| crystal | system | method | remark | ¹¹⁵In C_Q [MHz] | EFG asymmetry parameter η |
|---|---|---|---|---|---|
| InGaZnO4 in the amorphous state | In atom (bonded to 5 O and 1 H; to 5 O without the defect; 1.87 Å from the defect) at an O vacancy holding one H (charge -1; as H on metal; the missing O was bonded to 3 In; nearest metals In at 1.9 Å, In at 2.0 Å, In at 2.2 Å, Zn at 3.0 Å and In at 3.1 Å) | r2SCAN meta-GGA | such values missed their lab check, which had only other elements; a learned potential made the glass; it may ionize in a larger cell; metals trap two of the electrons, and in HSE06 such forms are almost never as stable as charge +1 | -250 | 0.53 |